Computed values

With LDA, we obtain for IrCo₂ (C2/m) a calculated bandgap energy of 0.0 eV.
Calculations on a neutral Pt monovacancy (V_Pt) in MnPtPd₂ (P4/mmm) (32-atom cell, from the pure elements) with PBEsol yield a ΔE_f of 2.0 eV.
With HSE06, we obtain for Ti2Co3Al3 (P4mm) a DOS within ~0.4 eV of E_F of 0.395 states/eV per atom.
Calculations on Ti₁₂Al₆CN₅ (P-31m) with PET-OMat-S (machine-learned potential) yield a bulk modulus B_0 of 141 GPa.
Calculations on a neutral native Hg interstitial (Hgᵢ) in Hg₄S₃Se (P3m1) (48-atom cell) with PBEsol yield a calculated occupied-unoccupied gap of 0.000 eV.
With HSE06, we obtain for a neutral native C interstitial (Cᵢ) in Ta₄NbV₃C₄ (P3m1) (48-atom cell) a calculated occupied-unoccupied gap of 0.000 eV.
Calculations on RuNi₂Cu₂Al₅(110) surface (P4/mmm) (4.2 Å film) with r2SCAN yield a workfunction of 4.7 eV.
With HSE06, we obtain for BaSe₃(001) surface (Cmcm) (5.8 Å film) an average nearest-neighbour interatomic distance of 2.586 Å, a slab thickness d between the centres of the outermost atoms of 4.257 Å and a minimum interatomic distance of 2.362 Å.